a-Si:H supercell of composition H12Si108 (hydrogen atomic fraction 10%), reaction Si-Si + HBr → Si-Br + H-Si of one molecule with one Si-Si bond, Si bonded to 4 Si is attacked and Si bonded to 4 Si leaves, its back bonds at 94°, 104° and 126° to the one 2.43 Å bond chosen for a low TS | rev-vdW-DF2 on r²SCAN+rVV10 geometries (remark: the same calculation in r2SCAN+rVV10 missed its lab check on reaction energies; a learned potential made the glass; other bonds change too; some cells of the glass have a lower form) | ΔE_rxn (vs. free molecule + empty glass, negative = favourable) -0.66 eV
glassy Si2N2O, reaction Si-N + HCl → Si-Cl + H-N of one molecule with one Si-N bond, at one 1.87 Å Si–N bond selected for a low-energy product, attacked Si coordinated by 1 O and 3 N, leaving N by 3 Si at 89° and 153° to that bond | PBE0-D3(BJ) on r²SCAN+rVV10 geometries (remark: the same calculation in r2SCAN+rVV10 missed its lab check on reaction energies; a learned potential made the glass) | ΔE_rxn (vs. free molecule + empty glass, negative = favourable) -1.46 eV
bare InN(11-20), reaction In(CH3)3(g) → In(CH3)2* + CH3* (dissociative adsorption; In(CH3)2 goes to the N atom and CH3 to the In atom) at two bonded surface atoms (bare In and bare N), periodic surface cell, 1.40 nm² | rev-vdW-DF2//r²SCAN+rVV10 (remark: not checked against measurements) | energy of reaction, from isolated reactants to product -1.85 eV
the reaction Al(acac)(CH3)* → Al(acac)* + CH3* on Al/Ru-terminated RuAl(110), acac: acetylacetonate | r²SCAN+rVV10//rev-vdW-DF2 (remark: this method puts whole depositions too far uphill; the slab's lower magnetic state isn't used) | reaction energy with each species adsorbed separately 0.49 eV
BSG oxide with a 4:15 B-to-Si atomic ratio (simulation cell Si30B8O72), reaction B-O + H2 → B-H + H-O of one molecule with one B-O bond, attack on B with 3 O ligands, at one bond of length 1.37 Å selected for a low TS, leaving O attached to 1 B and 1 Si at 125° relative to the bond | r²SCAN on r²SCAN+rVV10 geometries (remark: the same calculation in r2SCAN+rVV10 missed its lab check on reaction energies; the glass is a bond-switching model; the attacked bond doesn't fully break) | ΔE_rxn (vs. free molecule + empty glass, negative = favourable) 0.97 eV
loss of one O atom from adsorbed HCOOH to the Mo(110) surface, leaving CHOH* and O*, at a N(CH3)2 precoverage of 4.5 per nm², cell cross-section 1.12 nm^2 | r²SCAN+rVV10//rev-vdW-DF2 (remark: not checked against measurements; the layer rearranges into a higher form than its reference, and a lower one may exist) | reaction energy with each species adsorbed separately -1.61 eV
the reaction TiCl4* + SiCl3* → TiCl3* + SiCl4* on Si/Ti-terminated Ti5Si3(0001) | RPBE//rev-vdW-DF2 (remark: this method puts whole depositions too far uphill; the program warned about an electronic state) | reaction energy with each species adsorbed separately 0.24 eV
α-cristobalite SiO2(101) surface with a single-silanol density of 4.9 nm⁻², reaction O-Zr(NMe2)3* + OH → O-Zr(NMe2)2(NMeCH2)* + H2O (hydrogen abstraction by a radical; following O-H* + Zr(NMe2)4 → O-Zr(NMe2)3* + HNMe2; the grafted Zr is bonded to one O and one OH of the surface), periodic surface cell, 1.63 nm² | r²SCAN+rVV10 (remark: not checked against measurements; the starting surface has a lower form) | energy of the separated products relative to the separated reactants -1.38 eV | energy of the adsorbed products relative to the separated reactants, before desorption -1.60 eV | desorption energy E_des (gaseous product) 0.22 eV
loss of one F atom from adsorbed BF3 to the Rh(100) surface, leaving BF2* and F* | rev-vdW-DF2 (remark: not checked against measurements) | reaction energy with each species adsorbed separately 0.54 eV
splitting of Al(C2H5)* into Al* and C2H5* on the Al-terminated (100) facet of NiAl | RPBE//rev-vdW-DF2 (remark: this method puts whole depositions too far uphill) | reaction energy with each species adsorbed separately 0.02 eV
clean (10-10) facet of wurtzite-phase ZnO, reaction SiCl3* → SiCl2* + Cl* (further dissociation; following Si2Cl6 → SiCl3* + SiCl3*; the grafted Si is bonded to one O of the surface; SiCl3 = trichlorosilyl), periodic surface cell, 1.34 nm² | HSE06-D3(BJ)//r²SCAN+rVV10 (remark: not checked against measurements) | reaction energy ΔE -0.73 eV
transfer of a cyclo[CCHCHCHCH] ligand from Ni(cyclo[CCHCHCHCH])(NO)* to the Al-terminated Ni2Al3(10-11) surface, leaving Ni(NO)* | rev-vdW-DF2 (remark: this method puts whole depositions too far uphill; a ligand is bound by another atom than usual) | reaction energy with each species adsorbed separately -0.47 eV
Si(100)-(2×1), with one H on each dimer atom, reaction Si-H* + SiH3Me → Si-SiH2Me* + H2 (ligand exchange on a hydrogen-ended surface), 1.18 nm² cell | r²SCAN+rVV10 (remark: not checked against measurements; a state may be no true minimum) | reaction energy ΔE_r before product desorption, referenced to the separated reactants -0.24 eV | desorption energy of the gaseous byproduct 0.04 eV
reaction CH2* + O* → CH* + OH* on the Ir(100) surface | r²SCAN+rVV10//rev-vdW-DF2 (remark: not checked against measurements) | reaction energy with each species adsorbed separately -0.97 eV
glassy In2O3, reaction In-O + H2 → In-H + H-O of one molecule with one In-O bond, at one 2.13 Å bond chosen for a low-lying TS, where the attacked In has 5 O neighbors and the leaving O has 4 In, at 102°, 112° and 141° to the bond | r²SCAN on r²SCAN+rVV10 geometries (remark: the same calculation in r2SCAN+rVV10 missed its lab check on reaction energies; a learned potential made the glass; other bonds change too; the search is unsure in glasses with a metal; reducing the cations instead may be far more favourable; includes a lasting rearrangement of the glass) | ΔE_rxn (vs. free molecule + empty glass, negative = favourable) 0.51 eV
the reaction CH3F* → CH3* + F* on Ni/Si-terminated NiSi(010) (axes b < a < c) | r²SCAN+rVV10//rev-vdW-DF2 (remark: not checked against measurements) | reaction energy with each species adsorbed separately -3.08 eV
glassy La2O3, reaction La-O + H2O → La-OH + H-O of one molecule with one La-O bond, for a single typical 2.34 Å bond, target La 7-fold coordinated by O, leaving O 4-fold by La at 96°, 102° and 102° to the bond | r²SCAN+rVV10 (remark: this method missed its lab check on reaction energies; a learned potential made the glass; other bonds change too; the search is unsure in glasses with a metal; the attacked bond doesn't fully break; the search may have missed a lower form) | ΔE_rxn (vs. free molecule + empty glass, negative = favourable) -0.53 eV
(110) MgF2, ligand transfer F* + SnCl4 → Cl* + SnFCl3, which hands Cl to a top Mg atom (originally bonded to 5 F), 1.58 nm^2 surface supercell | r²SCAN+rVV10 (remark: not checked against measurements; the product has a lower form) | ΔE (separated reactants → separated products) 1.50 eV | desorption energy of the product molecule 2.52 eV
the reaction cyclo[CH(SiCl2)CHCHCHCH]* → cyclo[CH(SiCl)CHCHCHCH]* + Cl* on Si-terminated C49-TiSi2(021) (axes a < c < b) | rev-vdW-DF2 (remark: not checked against measurements) | reaction energy with each species adsorbed separately -0.62 eV
amorphous GeS2, reaction Ge-S + H2 → Ge-H + H-S of one molecule with one Ge-S bond, at one 2.25 Å bond picked for a low transition state, with the attacked Ge bonded to 4 S, and the leaving S to 2 Ge at an angle of 104° to the bond | PBE0-D3(BJ) on r²SCAN+rVV10 geometries (remark: the same calculation in r2SCAN+rVV10 missed its lab check on reaction energies; a learned potential made the glass; other bonds change too; includes a lasting rearrangement of the glass) | ΔE_rxn (vs. free molecule + empty glass, negative = favourable) -0.24 eV
glassy ZnSnO3, reaction Sn-O + H2 → Sn-H + H-O of one molecule with one Sn-O bond, avg. over 3 typical bond sites | r²SCAN+rVV10 (remark: this method missed its lab check on reaction energies; a learned potential made the glass; the search is unsure in glasses with a metal; reducing the cations instead may be far more favourable; many such bonds gave no path; at some sites the attacked bond doesn't fully break) | ΔE_rxn (vs. free molecule + empty glass, negative = favourable) 1.29 eV
glassy GeSe2, reaction Se-Se + HCl → Se-Cl + H-Se of one molecule with one Se-Se bond, at one 2.34 Å bond picked for a low transition state and for a low product, with the attacked Se bonded to 1 Se and 1 Ge, and the leaving Se to 1 Se and 1 Ge at an angle of 101° to the bond | PBE0-D3(BJ) on r²SCAN+rVV10 geometries (remark: the same calculation in r2SCAN+rVV10 missed its lab check on reaction energies; a learned potential made the glass; the attacked bond doesn't fully break; counted from a lower form of the glass) | ΔE_rxn (vs. free molecule + empty glass, negative = favourable) 0.17 eV
hydroxylated monoclinic ZrO2(-111), with 2.3 terminal OH, 2.3 bridging OH and 2.3 H2O per nm², etch step *Zr + *OH + HF(g) + HF(g) → *Zr-F + HF(g) + H2O(g) (HF turning OH into H2O, with a second HF as the proton's relay), 1.33 nm² cell | rev-vdW-DF2//r²SCAN+rVV10 (remark: not checked against measurements; the product is barely a minimum) | reaction energy before product desorption (relative to isolated reactants) -1.60 eV | total desorption energy of the two gaseous products 1.13 eV
the reaction SiCl2CH3* → SiClCH3* + Cl* on Si-terminated Mo5Si3(110) | rev-vdW-DF2 (remark: not checked against measurements) | reaction energy with each species adsorbed separately -0.75 eV